Q: What does DFT-r2SCAN give for CsRbLa2O4 (space group P-6m2, #187)?
A: The E_f is -2.87 eV/atom.

Q: What does DFT (LDA) give for Ba6IrO (space group P-31m, #162) (remark: doubtful: it includes the strain energy of another functional's geometry)?
A: The E_f is -0.72 eV/atom.

Task: estimate the optB88-vdW result for PbMnC2O6 (space group R-3m) (remark: doubtful: it includes the strain energy of another functional's geometry).
Answer: E_f -1.53 eV/atom

Task: estimate the DFT-r2SCAN result for Cs4PtO4 (space group C2/m).
Answer: E_f -1.21 eV/atom

Task: estimate the DFT-HSE06 result for Mn2Al5Ga (space group Pbam, #55) (remark: not the ground state).
Answer: E_f -0.09 eV/atom

Task: estimate the DFT-PBEsol result for Fe4Cd3Ge (space group P4/mmm, #123).
Answer: E_f 0.26 eV/atom

Task: estimate the SevenNet-0 (machine-learned potential) result for Ba3PbO4 (space group Amm2).
Answer: E_f -2.24 eV/atom

Q: What does optB88-vdW give for NaInBi (space group P1, #1) (remark: doubtful: it includes the strain energy of another functional's geometry)?
A: The E_f is -0.20 eV/atom.

Q: What does DFT-PBEsol give for CuAg2NbS3Te (space group Cm, #8) (Cm ordered phase, 50% dissimilar pairs)?
A: The E_f is -0.46 eV/atom.

Task: estimate the PET-OMat-S (machine-learned potential) result for TiPdCuIn (space group F-43m, #216).
Answer: E_f -0.36 eV/atom

Q: What does SOGGA give for Lu2S2Te (space group P-3m1, #164)?
A: The E_f is -1.72 eV/atom.

Q: What does rSCAN give for A15 V3Pb (space group Pm-3n, #223) (remark: doubtful: it includes the strain energy of another functional's geometry)?
A: The E_f is 0.19 eV/atom.